S₂Se₂Sn₃Te₂, ultrathin sheet by WC (remark: doubtful: it includes the strain energy of another functional's geometry) → mixing energy relative to isostructural Sn₃S₂Se₄ and Sn₃S₂Te₄ sheets -7.320 meV/atom